Computed values

KHCl2 in I4/mcm was studied in rev-vdW-DF2, where its relative energy E_rel (reference: P21/m structure) equals -35.18 meV atom⁻¹.
NbAs2 in C2/m (started as C2/m) was studied in PET-OMat-S (machine-learned potential), where its bulk elastic modulus equals 110 GPa.
Within HSE06+D3(BJ), C7H3F2N in P2_1/m (at 2 GPa) is found to have a calculated Eg (direct) of 4.302 eV.
VCrPt6 in P4/mmm was studied in WC, where its magnetic moment per atom equals 0.50 μB per atom.